Simulation summary

S4 Sc2 Sr1 [Pnma], strontium-on-scandium antisite, Wyck. 4c, x/a = 0.06, y/b = 0.25, z/c = 0.39 / r2SCAN with HSE06 band edges (remark: further charges may be stable) / transition level above valence band (0/-1): 0.29 eV / transition level below conduction band (0/-1): 2.04 eV